DFT results

## alpha-quartz GeO2 (space group P3121), F on O's site next to a vacancy of Ge, charge -3, atom: F with 1 Ge at 1.72 Å, part of the defect
r2SCAN ΔSCF results
remark: such values missed their lab check, which had only other elements
final-state contribution to the F 1s core-level shift relative to F on the O site in charge state +1: 0.32 eV